Computed values

Within DFT (PBEsol), Li$_{4}$Mg$_{2}$PbSn (space group R-3m, No. 166) (+1.5% uniaxial strain along [0001]) is found to have a calculated band-gap energy of 0.00 eV.